According to r2SCAN on HSE06 geometries, As on N's site in wurtzite AlN (P63mc) (charge +1, spin 1/2, about C3v symmetry, nucleus: Al with 3 N at 1.85 to 1.88 Å and 1 As at 2.27 Å, 2.27 Å from the atom with the most spin, mean of 3 alike) has a quadrupole coupling eQVzz/h of ²⁷Al of 6.31 MHz and a net spin on the atom (in its Voronoi cell) of 0.011 electrons.
At the r2SCAN on HSE06 geometries level, an interstitial nitrogen atom (N_i) in α-Al2O3 (charge +2, spin 1/2, about C1 symmetry, nucleus: Al with 6 O at 1.79 to 2.13 Å, 2.91 Å from the atom with the most spin) (remark: a lower, rearranged state exists) shows a quadrupole coupling eQVzz/h of ²⁷Al of 7.23 MHz and a net spin on the atom (in its Voronoi cell) of 0.006 electrons.